Compound & Space group & System & Theory & Remark & Result \\
\hline
indium zinc oxide (amorphous, 1 In per 5 Zn) & - & O atom (bonded to 2 In and 2 Zn; 3.36 Å from the defect) at interstitial H (charge -1; as a hydroxyl; nearest metals Zn at 2.4 Å, Zn at 2.4 Å, Zn at 2.7 Å, Zn at 2.7 Å and Zn at 3.0 Å) & r2SCAN & such values missed their lab check; a learned potential made the glass; it may ionize in a larger cell; metals trap two of the electrons, and in HSE06 such forms are almost never as stable as charge +1; includes a lasting rearrangement of the glass & ¹⁷O quadrupolar coupling constant C_Q 1.62 MHz; asymmetry η$_{Q}$ of the quadrupole coupling tensor 0.65 \\
amorphous In-Ga-Zn oxide (In:Ga:Zn = 2:1:1) & - & O atom (bonded to 1 In, 1 Ga and 1 Zn; to 1 In, 2 Ga and 1 Zn without the defect; 2.36 Å from the defect) at an O vacancy holding one H (charge -1; as H on metal; the missing O was bonded to 1 In and 2 Ga; nearest metals Ga at 1.9 Å, Ga at 2.0 Å, In at 2.3 Å, In at 3.0 Å and Zn at 3.5 Å) & LAK on r²SCAN geometries & such values missed their lab check; a learned potential made the glass; it may ionize in a larger cell; metals trap two of the electrons, and in HSE06 such forms are almost never as stable as charge +1 & ¹⁷O quadrupolar coupling constant C_Q 4.05 MHz \\
bare hexagonal La$_{2}$O$_{3}$(0001) & - & band of the symmetric Mo-O stretch of O bonded to La and Mo (one mode per cell) at the reacting site after the step MoO2Cl2 → MoO2Cl* + Cl*, cell area 1.2 nm² & PBEsol & such values missed their lab check in r2SCAN+rVV10; the product may have lower forms & wave number (harmonic) 853 cm-1 \\
beta-Ga2O3 & C2/m & Ca on Ga's site next to Zr on Ga's site, charge +1, spin 1/2, on the Ga site with 6 O at a mean 2.00 Å and the Ga site with 6 O at a mean 2.00 Å, about C1 symmetry, nucleus: Zr with 6 O at 1.96 to 2.18 Å, part of the defect, 5.15 Å from the atom with the most spin & HSE06 & - & ⁹¹Zr quadrupole coupling constant C$_{Q}$ 12.2 MHz; asymmetry of the EFG tensor 0.73; spin-up minus spin-down electron count in the atom's Voronoi cell 0.000 electrons \\
a 6-atom Mg cluster on bare β-Mo2N(001) & - & lowest heaped or upright form & PBEsol & - & shortest Mg-Mg bond length in the cluster 3.02 angstrom; d$_{min}$(N_surf) 2.14 angstrom; Bader net charge on the supported cluster (positive = electron-deficient) 4.65 e; μ$_{spin}$(cluster), Hirshfeld 0.0 μB; E$_{adh}$, frozen free-cluster reference (positive = bound) 9.53 eV \\
interstitial H atom near the interface of HfO$_{2}$ with GaN(0001) & - & 1.1 Å into the amorphous HfO2 from interface 1, the Ga face, (0001), of GaN against HfO2, bonded to 1 O at charge +1, bonded to 1 Ga + 1 Hf at charge -1 & HISS & one site in one model; its depth differs with its charge; the same calculation in HSE06 missed its lab check & energy of the +1/-1 transition level relative to the valence-band edge of GaN 3.99 eV \\
aqueous-phase scission of the silicon–oxygen bond in SiF$_{3}$-OSi(OH)$_{3}$ (a molecular model for SiO$_{2}$) by the F⁻ ion & - & 1 M etchant, 2 more waters treated explicitly, associative channel & ωB97M-V/SMD//B3LYP-D4 & this method missed its lab check; the change with temperature is unreliable & Gibbs free energy barrier at 80 °C (largest rise from the reactants or any preceding minimum) 48.5 kJ mol⁻¹; log10 of the per-bond transition state theory rate in s⁻¹ at 80 °C in 1 M etchant 5.7 \\
BN & F-43m & C on B's site next to O on N's site, charge -1, spin 1/2, about Cs symmetry, nucleus: O with 3 B at 1.46 to 1.52 Å, part of the defect, 2.1 Å from the atom with the most spin & HSE06 & - & ¹⁷O isotropic hyperfine coupling constant -47.1 MHz; uniaxial hyperfine constant b of the oxygen-17 nucleus (A∥ = a + 2b) -10.6 MHz; electric quadrupole interaction constant eQV_zz/h of O-17 10.1 MHz; asymmetry of the EFG tensor 0.13; spin-up minus spin-down electron count in the atom's Voronoi cell 0.056 electrons; atomic s spin population ρ$_{s}$ (PAW sphere) 0.005 electrons \\
clean Cu(111) surface & - & one impact of a neutral 25 eV Cl atom, normal impact, aim point at in-plane distances of 0.71 and 1.90 Å from two outermost-layer Cu atoms, sample at 0 K, depths referenced to the topmost host atom, negative outward & r²SCAN molecular dynamics & one trajectory, not a mean & kinetic energy of the substrate at t = 511.8 fs 4.45 eV \\
hydroxylated bixbyite Y2O3(111), with 3.1 bridging OH per nm² & - & etch step *Y + *OH + HF(g) + HF(g) → *Y-F + HF(g) + H2O(g) (HF turning OH into H2O, with a second HF as the proton's relay), 1.94 nm² surface cell & HSE06-D3(BJ)//r²SCAN+rVV10 & not checked against measurements; a barrierless path may exist; a higher saddle may lie on the way; the saddle covers only a later part of the step; the saddle may be that of another motion & reaction barrier with respect to the path's starting point 0.13 eV; E$_{TS}$ relative to the separated reactants -2.41 eV; E$_{a}$,overall (largest rise from any state to a later one, incl. desorption) 1.94 eV \\
H-covered Ge(001)-2×1 & - & reaction GeH4(g) + H* → GeH3* + H2(g) (exchange with a surface group; the molecule's Ge atom gives one of its own H atoms to the leaving group, and takes the surface's) at a surface Sn atom next to Ge, 2.56 nm² cell & ωB97M-V//r²SCAN+rVV10 & not checked against measurements; the path's product lies well above the lowest & overall reaction energy, from separated reactants to separated products 0.78 eV; reaction energy ΔE, separated reactants → adsorbed products (before desorption) 0.69 eV; energy of desorption of the gaseous product 0.08 eV \\
α-cristobalite SiO$_{2}$(101) surface with 4.9 single silanol groups per nm² & - & band of the O-H stretch of hydrogen-bonded OH bonded to Ge (the higher in wavenumber of 2 such; one mode per cell) at the reacting site before the step Ge-O-H* + HfCl4 → Ge-O-HfCl3* + HCl (earlier: GeCl4 binds at O-H and loses Cl as HCl, then H2O replaces the grafted group's Cl with OH, releasing HCl (three times)), cell area 1.6 nm² & r²SCAN+rVV10 & such values missed their lab check in r2SCAN+rVV10; rough for a hydrogen-bonded group & anharmonic vibrational frequency in the Morse approximation 3286 cm-1 \\
one O2 molecule on free-standing monolayer 1H-MoS2 with a vacancy of one Mo and three of its S neighbours (cut from the upper face) & - & chemisorbed, molecule dissociated & r²SCAN+rVV10 & the defect has reconstructed, with an atom moved to another site; one such state, which may not be the lowest & height of its centre of mass above the sheet's mid-plane 0.06 Å; lateral COM distance from the defect centre 0.95 angstrom; Bader charge of the molecule's atoms together -1.96 e; closest O(molecule)···Mo(sheet) contact 1.96 angstrom; closest O(molecule)···S(sheet) contact 1.68 angstrom; O-O distance between the molecule's formerly bonded atoms 3.747 Å \\
a single Au adatom at an A step (with a square microfacet) of Os(0001) & - & - & transition-state theory on PBEsol with r²SCAN+rVV10's prefactor & the same calculation in r2SCAN+rVV10 missed its lab check on barriers & rate constant k(25 °C) per path for hops along the step's lower edge 1000 s⁻¹; rate constant k(100 °C) per path for hops along the step's lower edge 83000 s⁻¹; rate constant k(250 °C) per path for hops along the step's lower edge 1.2e+07 s⁻¹; rate constant k(400 °C) per path for hops along the step's lower edge 2e+08 s⁻¹ \\
the reaction TiCpCl3* → TiCpCl2* + Cl* on Al-terminated Al3Ti(110) precovered with 5.0 C2H5 per nm² & - & 1.4 nm² cell & optB88-vdW//rev-vdW-DF2 & the same calculation in rev-vdW-DF2 missed its lab check on clean surfaces' barriers; the program warned about an electronic state; the layer rearranges into a higher form than its reference, and a lower one may exist; it binds differently on the clean surface & change in transition-state energy from the clean surface, with both energies relative to the gas 0.75 eV \\
indium zinc oxide (amorphous, 5 In per 1 Zn) & - & O atom (neighbours In at 2.10 Å (which has 5 O), In at 2.11 Å (6 O), In at 2.14 Å (5 O), In at 2.34 Å (6 O); 2.11 Å from the defect) at an O vacancy (charge +2; the missing O was bonded to 4 In; nearest metals In at 2.1 Å, In at 2.4 Å, In at 2.6 Å, In at 3.1 Å and In at 3.1 Å), smeared by 1 eV, energy axis anchored to the peak position measured for ZnO & LAK with a full core hole on r²SCAN geometries & not checked against measurements; a learned potential made the glass & O K-edge absorption intensity at the top of peak 1 of 3 (as a cross section) 1.18 Mb; absolute height of the 2nd of 3 peaks in the oxygen K-edge absorption spectrum 0.62 Mb; O K-edge XANES peak cross-section (peak 3 of 3) 0.51 Mb \\
germanium (001) (clean, 2x1 reconstruction) & - & band of the antisymmetric deformation of SiH3 bonded to Si (2 modes per cell) at the reacting site after the step Si2H6(g) → Si2H5* + H* (at neighbouring atoms of two dimers in one row (bare Ge and bare Ge)), cell area 2.6 nm² & r²SCAN+rVV10 & not checked against measurements; the product may have lower forms & infrared intensity per cell for polarization perpendicular to the surface 56 km/mol \\
In$_{2}$O$_{3}$ in the amorphous phase & - & metal with a share of the trapped electrons at an O vacancy (charge 0) & r²SCAN ΔSCF & not checked against measurements; a learned potential made the glass; most sites may ionize in a larger cell; some sites aren't minima in HSE06; some sites include a lasting rearrangement of the glass & mean In 3d core-level binding-energy shift over the 11 sites bonded to 5 O (relative to the In mean in the defect-free film) -0.26 eV \\
Rh(acac)(CO) adsorbed on Rh(100) & - & acac: acetylacetonate & rev-vdW-DF2 & - & nearest-neighbor distance from adsorbate Rh to surface Rh 2.57 angstrom; nearest surface Rh distance from adsorbate C 1.97 angstrom; nearest surface Rh distance from adsorbate O 2.01 angstrom; longest intra-adsorbate C-C bond length 1.52 angstrom; r(Rh–O) within the adsorbate 2.14 angstrom; longest C-O bond length in the adsorbate 1.36 angstrom \\
amorphous Si$_{46}$N$_{32}$C$_{26}$H$_{28}$ (SiCN:H, [H] = 21 at.%) & - & reaction Si-H + H2 → Si-H + H2 of one molecule with one Si-H bond, for one typical Si–H bond of length 1.46 Å, with Si bound to 1 H and 3 N and the departing H bound to 1 Si & r²SCAN on r²SCAN+rVV10 geometries & the same calculation in r2SCAN+rVV10 missed its lab check on reaction energies; the glass is a bond-switching model; this glass's gap and easiest reactions may be those of defects; an exchange, so it measures only a rearrangement of the glass & reaction energy ΔE (from the isolated molecule and bare glass, byproduct released as gas, negative if favorable) 0.00 eV \\
the reaction Si3H8* → SiH3SiH2SiH2* + H* on Si-terminated TaSi2(10-12) precovered with 15.7 F per nm² & - & 1.53 nm² cell & harmonic transition-state theory on rev-vdW-DF2 & this method missed its lab check on clean surfaces' barriers; the layer has a lower arrangement that the search missed; the surface itself rearranges; counts from the reactant's rearranged layer; the search may have missed a lower arrangement of the layer; may include a further rebuilding of the surface & common logarithm of the reaction probability per surface collision from the gas phase at 300 °C, layer blocking not included -8.6 \\
RuTi & Pm-3m & La on Ti's site & r2SCAN & - & partial charge on lanthanum from Bader analysis 0.92 e; atomic magnetic moment of lanthanum 0 μB; Ω$_{rel}$ 13.8 Å^3; closest La-Ru contact 2.77 angstrom; closest La-Ti contact 3.16 angstrom \\
decomposition of NH$_{3}$* into NH$_{2}$* and H* over Ir(211) with MeCp preadsorbed at 1.6 × 10¹⁴ cm⁻² & - & surface cell area 1.82 nm² & harmonic transition-state theory on rev-vdW-DF2 & this method missed its lab check on clean surfaces' barriers & 200 °C forward rate constant, log10(k/s⁻¹) 5.1; 300 °C forward rate constant, log10(k/s⁻¹) 6.5; 400 °C forward rate constant, log10(k/s⁻¹) 7.5; log10 k$_{b}$ (s⁻¹ per site, unit coverages) at 300 °C -0.1 \\
gas-phase protolysis Ru(CH3)Cp(CO)2 + N2H4 → Ru(NH2NH)(CH3)(CO)2 + CpH & - & - & r²SCAN-D4//ωB97X-D3(BJ) & the same calculation in ωB97M-V missed its lab check on transition metals' reaction enthalpies & Δ$_{r}$H(298 K) 121.7 kJ mol⁻¹ \\